Crystal	Symmetry	Method	Result
Cs2PbCd2S4	C2/m, no. 12	r2SCAN+rVV10	minimum Cd–S interatomic distance 2.47 Å; minimum Pb–S interatomic distance 2.98 Å; minimum Cs–S interatomic distance 3.54 Å
Cs2PtH4	P42/mnm, no. 136	r²SCAN	minimum Pt–H interatomic distance 1.65 Å; minimum Cs–H interatomic distance 3.15 Å
Sr4Cu2Zn3	C2/m, no. 12	r²SCAN	minimum Cu–Zn interatomic distance 2.53 Å; minimum Sr–Cu interatomic distance 3.06 Å
SrZnBi2	Pnma	r2SCAN+rVV10	minimum Zn–Bi interatomic distance 2.85 Å; first-neighbor distance r(Bi–Bi) 3.08 Å; minimum Sr–Bi interatomic distance 3.45 Å
Zr2TiRh2In3	Amm2, no. 38	r²SCAN	minimum Ti–Rh interatomic distance 2.69 Å; minimum Zr–Rh interatomic distance 2.76 Å; minimum Rh–In interatomic distance 2.85 Å
HfNb(PO4)3	R3c	r²SCAN	minimum P–O interatomic distance 1.51 Å; minimum Nb–O interatomic distance 1.95 Å; minimum Hf–O interatomic distance 2.04 Å
CuReBr6	C2/m, no. 12	r2SCAN+rVV10	minimum Cu–Br interatomic distance 2.46 Å; minimum Re–Br interatomic distance 2.47 Å
Li4Au2InAl	P-4m2	r²SCAN	minimum Au–Al interatomic distance 2.65 Å; minimum Li–Au interatomic distance 2.65 Å; first-neighbor distance r(Li–Li) 2.69 Å; minimum Li–In interatomic distance 2.80 Å
TbHoNCl3	C2/m	r2SCAN+rVV10	minimum Ho–N interatomic distance 2.21 Å; minimum Tb–N interatomic distance 2.29 Å; minimum Ho–Cl interatomic distance 2.72 Å; minimum Tb–Cl interatomic distance 2.76 Å
MnPd3Cu2	Cmmm	r²SCAN	minimum Pd–Cu interatomic distance 2.58 Å; minimum Mn–Pd interatomic distance 2.62 Å
V2CrAl	P4/mmm, no. 123	r²SCAN	minimum V–Cr interatomic distance 2.56 Å; minimum V–Al interatomic distance 2.68 Å
Pd3CuS	P21, no. 4	r²SCAN	minimum Cu–S interatomic distance 2.26 Å; minimum Pd–S interatomic distance 2.33 Å
strontium orthogermanate	I4/mmm, no. 139	r²SCAN	minimum Ge–O interatomic distance 1.90 Å; minimum Sr–O interatomic distance 2.49 Å
Yb6Cl13	C2/c, no. 15	r²SCAN	minimum Yb–Cl interatomic distance 2.70 Å
Y3Mg3PdCuZn	P-6	r²SCAN	minimum Mg–Cu interatomic distance 2.70 Å; minimum Mg–Zn interatomic distance 2.91 Å; minimum Mg–Pd interatomic distance 2.95 Å; minimum Y–Pd interatomic distance 2.98 Å
Ti6AlSb2	P-62m, no. 189	r²SCAN	minimum Ti–Al interatomic distance 2.54 Å; minimum Ti–Sb interatomic distance 2.76 Å
Ca2IrPt3Ga4	P-4m2, no. 115	r²SCAN	minimum Pt–Ga interatomic distance 2.48 Å; minimum Ir–Ga interatomic distance 2.49 Å; minimum Ca–Ga interatomic distance 3.21 Å
La6RuSe5	C2/m	r2SCAN+rVV10	minimum La–Ru interatomic distance 2.87 Å; minimum La–Se interatomic distance 3.05 Å
Rb6SiF12	R-3, no. 148	r²SCAN	minimum Si–F interatomic distance 1.70 Å; first-neighbor distance r(F–F) 2.33 Å; minimum Rb–F interatomic distance 2.70 Å
Sr5InSe6	C2/m	r2SCAN+rVV10	minimum In–Se interatomic distance 3.04 Å; minimum Sr–Se interatomic distance 3.09 Å
Ru2AlSn	Fm-3m, no. 225	r²SCAN	minimum Ru–Al interatomic distance 2.68 Å; minimum Ru–Sn interatomic distance 2.68 Å
Pb4Pt2Sb2O13	Imm2, no. 44	r²SCAN	minimum Sb–O interatomic distance 1.98 Å; minimum Pt–O interatomic distance 2.01 Å; minimum Pb–O interatomic distance 2.29 Å
BaLaCuSi3	Fmmm	r²SCAN	minimum Cu–Si interatomic distance 2.34 Å; first-neighbor distance r(Si–Si) 2.35 Å; minimum La–Si interatomic distance 3.25 Å; minimum Ba–Cu interatomic distance 3.34 Å
C10H12INO6S	P1, no. 1	r2SCAN+rVV10	minimum O–I interatomic distance 1.81 Å
Mg5Ag4	P63/mcm, no. 193	r²SCAN	minimum Mg–Ag interatomic distance 2.75 Å; first-neighbor distance r(Mg–Mg) 2.88 Å
CsInSiO4	Imm2, no. 44	r²SCAN	minimum Si–O interatomic distance 1.61 Å; minimum In–O interatomic distance 2.01 Å; minimum Cs–O interatomic distance 3.14 Å
NaAgPuCl5	C2/c	r2SCAN+U	minimum Ag–Cl interatomic distance 2.57 Å; minimum Na–Cl interatomic distance 2.69 Å; minimum Pu–Cl interatomic distance 2.71 Å
Sc3Ni5Ga6	Pmmn, no. 59	r²SCAN	minimum Ni–Ga interatomic distance 2.39 Å; first-neighbor distance r(Ni–Ni) 2.47 Å; minimum Sc–Ni interatomic distance 2.75 Å; minimum Sc–Ga interatomic distance 2.77 Å
Sc2Mn3Rh	P63/mmc	r²SCAN	first-neighbor distance r(Mn–Mn) 2.56 Å; minimum Mn–Rh interatomic distance 2.62 Å; minimum Sc–Rh interatomic distance 3.03 Å
FeNiP6	C2/m, no. 12	r²SCAN	minimum Fe–P interatomic distance 2.19 Å; first-neighbor distance r(P–P) 2.24 Å; minimum Ni–P interatomic distance 2.25 Å
La2ZnIn	P4/mmm	r²SCAN	minimum La–Zn interatomic distance 3.25 Å; minimum La–In interatomic distance 3.44 Å
BaPdAl3	I4mm	r²SCAN	minimum Pd–Al interatomic distance 2.58 Å; minimum Ba–Al interatomic distance 3.38 Å